Relaxed structures from a DFT study of P at the Σ11 (332)[1-10] symmetric tilt grain boundary in fcc Cu

They can include metastable forms and reference structures, such as a clean host or a free molecule. Learned potentials proposed many of the starting structures, and made any amorphous part.

A bicrystal and its third vector (Cu247P), relaxed in r2SCAN:
248
Lattice="10.1135 0 0 5.0567 11.8591 -0.0022 -0.0001 -0.0045 24.1174" pbc="T T T"
Cu 1.265 0.145 0.596
Cu 3.792 0.145 0.595
Cu 6.321 0.145 0.593
Cu 8.85 0.145 0.595
Cu 2.528 2.316 0.647
Cu 5.057 2.316 0.646
Cu 7.586 2.316 0.646
Cu 10.114 2.316 0.647
Cu 3.793 4.417 1.07
Cu 6.321 4.417 1.068
Cu 8.85 4.417 1.07
Cu 11.378 4.418 1.07
Cu 5.057 6.718 1.414
Cu 7.586 6.718 1.414
Cu 10.114 6.718 1.415
Cu 12.642 6.718 1.415
Cu 6.321 8.96 1.499
Cu 8.85 8.96 1.498
Cu 11.378 8.96 1.499
Cu 13.907 8.96 1.498
Cu 5.058 10.944 2.371
Cu 7.585 10.944 2.371
Cu 10.114 10.946 2.368
Cu 12.642 10.946 2.368
Cu 1.265 1.312 2.701
Cu 3.793 1.311 2.697
Cu 6.322 1.31 2.696
Cu 8.85 1.311 2.697
Cu 2.528 3.456 2.987
Cu 5.057 3.456 2.987
Cu 7.585 3.456 2.986
Cu 10.114 3.456 2.987
Cu 3.793 5.656 3.301
Cu 6.321 5.655 3.299
Cu 8.85 5.656 3.301
Cu 11.378 5.657 3.302
Cu 5.056 7.885 3.583
Cu 7.587 7.885 3.583
Cu 10.115 7.885 3.585
Cu 12.643 7.885 3.585
Cu 6.322 9.931 4.202
Cu 8.851 9.935 4.196
Cu 11.378 9.937 4.195
Cu 13.906 9.935 4.196
Cu 2.529 0.233 4.612
Cu 5.057 0.234 4.613
Cu 7.586 0.233 4.613
Cu 10.114 0.233 4.612
Cu 1.265 2.419 4.926
Cu 3.792 2.415 4.918
Cu 6.322 2.414 4.919
Cu 8.851 2.415 4.918
Cu 2.529 4.6 5.216
Cu 5.058 4.598 5.214
Cu 7.586 4.598 5.214
Cu 10.114 4.6 5.216
Cu 3.792 6.788 5.534
Cu 6.322 6.791 5.523
Cu 8.853 6.788 5.533
Cu 11.379 6.789 5.532
Cu 5.051 8.889 6.048
Cu 7.593 8.889 6.048
Cu 10.117 8.893 6.044
Cu 12.641 8.893 6.045
Cu 6.322 11.007 6.528
Cu 8.849 11.009 6.529
Cu 11.379 11.011 6.53
Cu 13.908 11.01 6.53
Cu 2.529 1.345 6.837
Cu 5.056 1.345 6.839
Cu 7.587 1.345 6.84
Cu 10.116 1.345 6.837
Cu 3.795 3.528 7.132
Cu 6.323 3.529 7.137
Cu 8.85 3.528 7.132
Cu 11.379 3.537 7.147
Cu 5.062 5.713 7.444
Cu 7.584 5.714 7.444
Cu 2.528 5.711 7.459
Cu 10.117 5.711 7.459
Cu 3.778 7.85 7.912
Cu 8.867 7.849 7.911
Cu 6.322 7.856 7.887
Cu 11.379 7.856 7.906
Cu 5.059 9.913 8.472
Cu 7.585 9.912 8.472
Cu 10.112 9.923 8.469
Cu 12.645 9.924 8.469
Cu 1.265 0.278 8.746
Cu 3.789 0.283 8.751
Cu 6.322 0.285 8.751
Cu 8.854 0.283 8.751
Cu 2.533 2.48 9.063
Cu 5.059 2.477 9.07
Cu 7.586 2.477 9.07
Cu 10.112 2.48 9.064
Cu 3.818 4.621 9.345
Cu 8.826 4.62 9.345
Cu 6.322 4.622 9.363
Cu 11.379 4.622 9.376
Cu 5.056 6.844 9.711
Cu 7.587 6.844 9.71
Cu 10.136 6.839 9.767
Cu 12.622 6.839 9.767
Cu 3.796 8.847 10.548
Cu 6.321 8.842 10.549
Cu 8.847 8.845 10.55
Cu 11.379 8.912 10.513
Cu 5.06 11.078 10.641
Cu 7.584 11.077 10.641
Cu 10.107 11.097 10.64
Cu 12.651 11.097 10.64
Cu 1.267 1.497 10.969
Cu 3.79 1.513 10.987
Cu 6.324 1.505 10.983
Cu 8.858 1.513 10.987
Cu 2.534 3.594 11.413
Cu 5.065 3.595 11.419
Cu 7.582 3.595 11.42
Cu 10.112 3.594 11.415
P 11.379 5.648 11.472
Cu 3.82 5.756 11.477
Cu 6.322 5.769 11.475
Cu 8.824 5.757 11.476
Cu 5.062 9.55 12.699
Cu 7.582 9.549 12.699
Cu 10.117 9.541 12.691
Cu 12.64 9.542 12.691
Cu 6.322 11.719 12.653
Cu 8.851 11.711 12.653
Cu 11.378 11.715 12.652
Cu 13.906 11.712 12.653
Cu 11.378 7.391 12.972
Cu 6.321 7.44 13.128
Cu 3.822 7.452 13.118
Cu 8.821 7.451 13.119
Cu 2.528 5.135 13.466
Cu 5.061 5.123 13.483
Cu 7.582 5.124 13.482
Cu 10.113 5.136 13.466
Cu 1.266 2.866 13.593
Cu 3.793 2.882 13.555
Cu 6.322 2.881 13.57
Cu 8.852 2.881 13.555
Cu 2.533 0.891 14.435
Cu 5.056 0.898 14.43
Cu 7.587 0.898 14.43
Cu 10.111 0.891 14.436
Cu 6.321 10.54 14.756
Cu 8.853 10.536 14.753
Cu 11.378 10.544 14.753
Cu 13.903 10.535 14.753
Cu 5.058 8.399 15.048
Cu 7.584 8.399 15.048
Cu 10.129 8.382 14.996
Cu 12.627 8.381 14.997
Cu 3.791 6.2 15.35
Cu 8.85 6.2 15.349
Cu 11.377 6.203 15.343
Cu 6.321 6.197 15.363
Cu 2.529 3.973 15.629
Cu 5.059 3.966 15.646
Cu 7.585 3.966 15.645
Cu 10.115 3.973 15.629
Cu 1.265 1.915 16.249
Cu 3.794 1.915 16.249
Cu 8.85 1.915 16.249
Cu 6.322 1.912 16.251
Cu 5.057 11.618 16.678
Cu 7.587 11.618 16.678
Cu 10.114 11.618 16.674
Cu 12.643 11.618 16.674
Cu 6.322 9.44 16.982
Cu 8.858 9.434 16.967
Cu 11.379 9.434 16.963
Cu 13.9 9.434 16.967
Cu 5.055 7.257 17.272
Cu 7.588 7.257 17.272
Cu 10.115 7.26 17.259
Cu 12.641 7.26 17.259
Cu 3.794 5.068 17.58
Cu 6.322 5.067 17.586
Cu 8.851 5.068 17.579
Cu 11.379 5.07 17.578
Cu 2.529 2.96 18.085
Cu 5.057 2.957 18.091
Cu 7.586 2.958 18.09
Cu 10.114 2.96 18.085
Cu 1.264 0.847 18.596
Cu 3.793 0.845 18.595
Cu 6.321 0.845 18.593
Cu 8.85 0.846 18.595
Cu 5.055 10.509 18.901
Cu 7.588 10.509 18.901
Cu 10.115 10.509 18.898
Cu 12.641 10.509 18.898
Cu 3.791 8.328 19.19
Cu 6.32 8.326 19.194
Cu 8.85 8.328 19.19
Cu 11.377 8.329 19.187
Cu 5.056 6.149 19.502
Cu 7.586 6.149 19.502
Cu 10.113 6.151 19.495
Cu 12.642 6.151 19.496
Cu 3.792 3.999 19.931
Cu 6.321 3.998 19.932
Cu 8.85 3.999 19.93
Cu 11.378 3.998 19.929
Cu 2.528 1.946 20.536
Cu 5.057 1.945 20.537
Cu 7.585 1.945 20.537
Cu 10.114 1.946 20.536
Cu 6.321 11.57 20.817
Cu 8.85 11.572 20.818
Cu 11.378 11.573 20.816
Cu 13.906 11.572 20.817
Cu 5.056 9.371 21.128
Cu 7.586 9.371 21.128
Cu 10.114 9.373 21.127
Cu 12.641 9.373 21.127
Cu 3.792 7.23 21.417
Cu 6.321 7.229 21.419
Cu 8.85 7.23 21.417
Cu 11.378 7.23 21.415
Cu 2.528 5.012 21.75
Cu 5.056 5.01 21.754
Cu 7.586 5.01 21.754
Cu 10.114 5.011 21.75
Cu 3.793 3.023 22.619
Cu 6.321 3.023 22.619
Cu 8.85 3.023 22.619
Cu 11.378 3.023 22.619
Cu 2.528 0.78 22.703
Cu 5.057 0.779 22.704
Cu 7.585 0.779 22.704
Cu 10.114 0.78 22.703
Cu 6.321 10.337 23.048
Cu 8.849 10.336 23.046
Cu 11.378 10.338 23.045
Cu 13.906 10.336 23.046
Cu 3.792 6.069 23.525
Cu 6.321 6.069 23.525
Cu 8.85 6.069 23.525
Cu 11.378 6.069 23.524
Cu 5.057 8.237 23.472
Cu 7.586 8.237 23.471
Cu 10.114 8.237 23.471
Cu 12.642 8.237 23.471
